With DFT-r2SCAN, we obtain for monoclinic Au2IrRhLa4 (space group P2/m) a ħω_p of 3.36 eV, a square root of the mean-square Fermi velocity of 5.19 ×10⁵ m/s, a ρ·λ of 24.5 ×10⁻¹⁶ Ω m², a minimum unscreened plasma frequency of 3.15 eV, a maximum plasma frequency of 3.75 eV and a resistivity–mean free path product along the best axis of 19.5 ×10⁻¹⁶ Ω m².
Calculations on orthorhombic Ga2Pd5Y (space group Immm) with DFT-r2SCAN yield a ħω_p of 4.47 eV, a square root of the mean-square Fermi velocity of 5.49 ×10⁵ m/s, a ρ·λ of 14.7 ×10⁻¹⁶ Ω m², a minimum unscreened plasma frequency of 3.58 eV, a maximum plasma frequency of 5.75 eV and a resistivity–mean free path product along the best axis of 9.24 ×10⁻¹⁶ Ω m².
With DFT-r2SCAN, we obtain for rhombohedral In3Zn (space group R-3m) a ħω_p of 9.52 eV, a square root of the mean-square Fermi velocity of 15.1 ×10⁵ m/s, a ρ·λ of 8.50 ×10⁻¹⁶ Ω m², a minimum unscreened plasma frequency of 8.46 eV, a maximum plasma frequency of 10.00 eV and a resistivity–mean free path product along the best axis of 7.71 ×10⁻¹⁶ Ω m².
Calculations on orthorhombic Bi2AuSr (space group Cmcm) with r2SCAN+rVV10 yield a ħω_p of 2.70 eV, a square root of the mean-square Fermi velocity of 5.23 ×10⁵ m/s, a ρ·λ of 38.8 ×10⁻¹⁶ Ω m², a minimum unscreened plasma frequency of 1.68 eV, a maximum plasma frequency of 3.16 eV and a resistivity–mean free path product along the best axis of 30.0 ×10⁻¹⁶ Ω m².
Calculations on Ti3MnC2As2 (space group P3m1) with DFT-r2SCAN yield a ħω_p of 3.02 eV, a square root of the mean-square Fermi velocity of 3.01 ×10⁵ m/s, a ρ·λ of 17.5 ×10⁻¹⁶ Ω m², a minimum unscreened plasma frequency of 2.95 eV, a maximum plasma frequency of 3.05 eV and a resistivity–mean free path product along the best axis of 17.2 ×10⁻¹⁶ Ω m².
With r2SCAN+rVV10, we obtain for triclinic CuBr3 (space group P-1) a ħω_p of 0.96 eV, a square root of the mean-square Fermi velocity of 2.24 ×10⁵ m/s, a ρ·λ of 131 ×10⁻¹⁶ Ω m², a minimum unscreened plasma frequency of 0.09 eV, a maximum plasma frequency of 1.31 eV and a resistivity–mean free path product along the best axis of 72.7 ×10⁻¹⁶ Ω m².
With DFT-r2SCAN, we obtain for hexagonal Tc2InBa3O9 (space group P63/mmc) a ħω_p of 0.53 eV, a square root of the mean-square Fermi velocity of 0.65 ×10⁵ m/s, a ρ·λ of 131 ×10⁻¹⁶ Ω m², a minimum unscreened plasma frequency of 0.14 eV, a maximum plasma frequency of 0.64 eV and a resistivity–mean free path product along the best axis of 91.9 ×10⁻¹⁶ Ω m².
With DFT-r2SCAN, we obtain for Ca2AuZn4Ga3 (space group P-4m2) a ħω_p of 5.74 eV, a square root of the mean-square Fermi velocity of 7.90 ×10⁵ m/s, a ρ·λ of 12.1 ×10⁻¹⁶ Ω m², a minimum unscreened plasma frequency of 5.12 eV, a maximum plasma frequency of 6.03 eV and a resistivity–mean free path product along the best axis of 10.7 ×10⁻¹⁶ Ω m².
Calculations on tetragonal RuSc2Si2 (space group P4/mbm) with DFT-r2SCAN yield a ħω_p of 3.47 eV, a square root of the mean-square Fermi velocity of 4.12 ×10⁵ m/s, a ρ·λ of 17.6 ×10⁻¹⁶ Ω m², a minimum unscreened plasma frequency of 2.55 eV, a maximum plasma frequency of 4.81 eV and a resistivity–mean free path product along the best axis of 10.1 ×10⁻¹⁶ Ω m².
Calculations on V3Te4 (space group C2/m) with DFT-r2SCAN yield a ħω_p of 1.69 eV, a square root of the mean-square Fermi velocity of 2.06 ×10⁵ m/s, a ρ·λ of 40.3 ×10⁻¹⁶ Ω m², a minimum unscreened plasma frequency of 1.36 eV, a maximum plasma frequency of 2.00 eV and a resistivity–mean free path product along the best axis of 26.7 ×10⁻¹⁶ Ω m².
Calculations on hexagonal PdCoRe6 (space group P-6m2) with DFT-r2SCAN yield a ħω_p of 4.64 eV, a square root of the mean-square Fermi velocity of 4.72 ×10⁵ m/s, a ρ·λ of 12.3 ×10⁻¹⁶ Ω m², a minimum unscreened plasma frequency of 4.38 eV, a maximum plasma frequency of 5.13 eV and a resistivity–mean free path product along the best axis of 10.0 ×10⁻¹⁶ Ω m².
Calculations on cubic AuCu4U (space group F-43m) with DFT-r2SCAN yield a ħω_p of 1.43 eV, a square root of the mean-square Fermi velocity of 1.60 ×10⁵ m/s and a ρ·λ of 44.5 ×10⁻¹⁶ Ω m².
Calculations on tetragonal ZrMg7 (space group I4/mmm) with DFT-r2SCAN yield a ħω_p of 3.63 eV, a square root of the mean-square Fermi velocity of 5.07 ×10⁵ m/s, a ρ·λ of 20.3 ×10⁻¹⁶ Ω m², a minimum unscreened plasma frequency of 3.09 eV, a maximum plasma frequency of 3.87 eV and a resistivity–mean free path product along the best axis of 18.0 ×10⁻¹⁶ Ω m².
Calculations on triclinic CoMgY3 (space group P-1) with DFT-r2SCAN yield a ħω_p of 1.60 eV, a square root of the mean-square Fermi velocity of 1.73 ×10⁵ m/s, a ρ·λ of 36.4 ×10⁻¹⁶ Ω m², a minimum unscreened plasma frequency of 1.34 eV, a maximum plasma frequency of 1.86 eV and a resistivity–mean free path product along the best axis of 28.9 ×10⁻¹⁶ Ω m².
Calculations on tetragonal InNb5Ta4 (space group P4/mmm) with DFT-r2SCAN yield a ħω_p of 5.23 eV, a square root of the mean-square Fermi velocity of 4.44 ×10⁵ m/s, a ρ·λ of 8.41 ×10⁻¹⁶ Ω m², a minimum unscreened plasma frequency of 2.30 eV, a maximum plasma frequency of 6.19 eV and a resistivity–mean free path product along the best axis of 6.08 ×10⁻¹⁶ Ω m².
Calculations on hexagonal Nb5Ge3C (space group P63/mcm) with DFT-r2SCAN yield a ħω_p of 2.68 eV, a square root of the mean-square Fermi velocity of 3.36 ×10⁵ m/s, a ρ·λ of 24.7 ×10⁻¹⁶ Ω m², a minimum unscreened plasma frequency of 2.41 eV, a maximum plasma frequency of 3.14 eV and a resistivity–mean free path product along the best axis of 18.2 ×10⁻¹⁶ Ω m².
Calculations on Pd2AuTe3 (space group P-3m1) with DFT-r2SCAN yield a ħω_p of 3.05 eV, a square root of the mean-square Fermi velocity of 4.62 ×10⁵ m/s, a ρ·λ of 27.1 ×10⁻¹⁶ Ω m², a minimum unscreened plasma frequency of 2.51 eV, a maximum plasma frequency of 3.29 eV and a resistivity–mean free path product along the best axis of 23.8 ×10⁻¹⁶ Ω m².
Calculations on La4RuSe3 (space group P2/c) with r2SCAN+rVV10 yield a ħω_p of 1.42 eV, a square root of the mean-square Fermi velocity of 2.00 ×10⁵ m/s, a ρ·λ of 52.2 ×10⁻¹⁶ Ω m², a minimum unscreened plasma frequency of 1.18 eV, a maximum plasma frequency of 1.58 eV and a resistivity–mean free path product along the best axis of 44.4 ×10⁻¹⁶ Ω m².
Calculations on Fe3CoGa (space group Cm) with DFT-r2SCAN yield a ħω_p of 5.30 eV, a square root of the mean-square Fermi velocity of 5.43 ×10⁵ m/s, a ρ·λ of 12.4 ×10⁻¹⁶ Ω m², a minimum unscreened plasma frequency of 4.97 eV, a maximum plasma frequency of 5.65 eV and a resistivity–mean free path product along the best axis of 11.0 ×10⁻¹⁶ Ω m².
Calculations on tetragonal InCuHfMg (space group P4mm) with DFT-r2SCAN yield a ħω_p of 4.46 eV, a square root of the mean-square Fermi velocity of 4.98 ×10⁵ m/s, a ρ·λ of 13.4 ×10⁻¹⁶ Ω m², a minimum unscreened plasma frequency of 3.85 eV, a maximum plasma frequency of 4.74 eV and a resistivity–mean free path product along the best axis of 12.2 ×10⁻¹⁶ Ω m².
Calculations on La2MgS3 (space group P-3m1) with DFT-r2SCAN yield a ħω_p of 3.15 eV, a square root of the mean-square Fermi velocity of 5.74 ×10⁵ m/s, a ρ·λ of 31.3 ×10⁻¹⁶ Ω m², a minimum unscreened plasma frequency of 0.65 eV, a maximum plasma frequency of 3.83 eV and a resistivity–mean free path product along the best axis of 21.2 ×10⁻¹⁶ Ω m².
With DFT-r2SCAN, we obtain for V3ZnN (space group Cmcm) a ħω_p of 2.07 eV, a square root of the mean-square Fermi velocity of 2.14 ×10⁵ m/s, a ρ·λ of 32.1 ×10⁻¹⁶ Ω m², a minimum unscreened plasma frequency of 1.26 eV, a maximum plasma frequency of 2.44 eV and a resistivity–mean free path product along the best axis of 25.6 ×10⁻¹⁶ Ω m².
With DFT-r2SCAN, we obtain for cubic Hf4AlS8 (space group F-43m) a ħω_p of 2.30 eV, a square root of the mean-square Fermi velocity of 3.88 ×10⁵ m/s and a ρ·λ of 38.2 ×10⁻¹⁶ Ω m².
Calculations on Ti5Mo3 (space group Pmm2) with DFT-r2SCAN yield a ħω_p of 4.41 eV, a square root of the mean-square Fermi velocity of 2.93 ×10⁵ m/s, a ρ·λ of 8.00 ×10⁻¹⁶ Ω m², a minimum unscreened plasma frequency of 3.39 eV, a maximum plasma frequency of 5.15 eV and a resistivity–mean free path product along the best axis of 5.82 ×10⁻¹⁶ Ω m².